ordered Ge₀.₅Si₀.₅O₂ (C222₁) by LDA => theoretical widest gap near the Fermi level 4.246 eV, theoretical gap between filled and empty levels 4.246 eV